According to r2SCAN+rVV10//rev-vdW-DF2, the elementary step CH3CH* → CH3* + CH* on Ti5Si3(0001) with mixed Si/Ti termination (remark: the same calculation in rev-vdW-DF2 missed its lab check; run without spin, with rev-vdW-DF2's change with spin added; the program warned about an electronic state) has a forward activation barrier from the adsorbed reactant of 1.21 eV.
According to RPBE, cubic metallic silver [No. 225] (pure shear stress on the (110) plane in the [001] direction) (remark: the same calculation in r2SCAN missed its lab check; in r2SCAN an instability sets in before the peak) has a theoretical strength in shear τ_th (first local maximum of the Cauchy stress) of 5.65 GPa.
At the r2SCAN on r2SCAN+rVV10 geometries level, a C atom (in C12H9Co2O6; bonded to C and 2 Co, and to 2 Ru of the surface) of reacted dicobalt hexacarbonyl tert-butylacetylene (split into C12H9Co2O6 (on O and Ru) and H (on Ru)) on Ru(0001)-p(2×2)-O (θ = 1/4, hcp sites) (adsorbate coverage of 0.57 per nm²) (remark: other products may be lower) shows a C Bader charge (ground state) of -0.58 e, a Bader charge on C in the core-hole state, including the charge of the hole of -1.20 e and a Bader electrons gained by the adsorbate upon core-hole creation (overestimates the charge transfer) of 1.04.
According to RPBE//rev-vdW-DF2, the reaction Al(CH3CH(CH2)CH3)2* + ZrI4* → Al(CH3CH(CH2)CH3)2I* + ZrI3* on Al-terminated D023-ZrAl3(110) (remark: this method puts whole depositions too far uphill) has a ΔE of reaction with adsorbates at infinite separation of 0.24 eV.
At the optB88-vdW on rev-vdW-DF2 geometries level, an ordered monolayer of the alkene C20H40 (C-H* + R-CH=CH2 → C-CH2CH2R*, R = octadecyl) on diamond(111):H at full coverage (one H per topmost C atom) (areal density 5.21 nm⁻², 2-molecule supercell) (remark: this kind of calculation missed its lab check; such changes were mostly too negative) shows a ΔWF upon coating (vacuum-level offset, band bending not included) of -0.44 eV.
At the PW6B95-D3(BJ) on a saddle from the learned potential OrbMol-v2 level, the gas-phase protolysis Rh(C2H4)2(acac) + HI → Rh(C2H4)2I + Hacac (Hacac: acetylacetone (enol), acac: acetylacetonate) (remark: not checked against measurements; DFT didn't confirm this saddle) shows an E_el(TS) − ΣE_el(isolated reactants) for the singlet path of 10.7 kJ/mol.
At the r2SCAN+rVV10 level, the reaction Cu* + CH3CN(g) → Cu(CH3CN)* at a top Cu atom (originally bonded to 3 Cl) on CuCl(110) (1.60 nm² cell) (remark: not checked against measurements; the whole slab distorted, so it may not be the real surface) shows a reaction energy of the ligand's uptake of -0.97 eV.
At the r2SCAN level, an In atom (bonded to 5 O and 1 H; to 5 O without the defect; 1.94 Å from the defect) at interstitial H (charge -1; as H on metal; nearest metals In at 1.9 Å, In at 1.9 Å, In at 2.3 Å, In at 3.0 Å and Zn at 3.6 Å) in a-In-Zn-O (cation ratio In:Zn = 5:1) (remark: such values missed their lab check, which had only other elements; a learned potential made the glass; usually not the lowest form at this charge; the sign means little, as η is near 1) shows a ¹¹⁵In quadrupolar coupling constant C_Q of -189 MHz and an asymmetry η_Q of the quadrupole coupling tensor of 0.93.